| formula | space group | case | functional | remark | surface energy per unit area [J/m2] |
|---|---|---|---|---|---|
| K2GeH2 | P21/m, no. 11 | (100) surface | r²SCAN | - | 0.15 |
| Gd2W2O9 | P21/c, no. 14 | (101) surface | r²SCAN | - | 0.90 |
| Ac2AgIn | Fm-3m, no. 225 | (331) surface | r2SCAN+rVV10 | - | 0.91 |
| Zr8Tc | R-3 | (0001) surface | r²SCAN | - | 1.71 |
| CS2 | Cmce, no. 64 | (010) surface | r2SCAN+rVV10 | - | 0.11 |
| Cs2TlAs7 | P212121, no. 19 | (011) surface | r2SCAN+rVV10 | - | 0.24 |
| Sc2NbB5 | Cmcm, no. 63 | (111) surface | r²SCAN | - | 2.81 |
| Cu5Si3 | P63/mcm | (10-12) surface | r²SCAN | perhaps lowered by a distortion | 0.50 |
| BaZr2Ti4O13 | C2/m, no. 12 | (201) surface | r²SCAN | perhaps lowered by a distortion | 0.43 |
| Zr2CoNiGeSb | P21/m | (001) surface | r²SCAN | - | 1.46 |
| Ca2MgZn4ON4 | P21/m, no. 11 | (11-5) surface | r²SCAN | - | 1.09 |
| TlBi3Te2I6 | C2 | (112) surface | r2SCAN+rVV10 | - | 0.22 |
| Nb3Sb2Te5 | I-43m, no. 217 | (111) surface | r2SCAN+rVV10 | may be polar | 1.12 |
| GeSiB5 | C2, no. 5 | (100) surface | r2SCAN+rVV10 | - | 2.20 |
| Cs2Zn3Te4 | Ibam, no. 72 | (001) surface | r²SCAN | - | 0.22 |
| HfWRe2N6 | Cmcm, no. 63 | (112) surface | r²SCAN | - | 2.41 |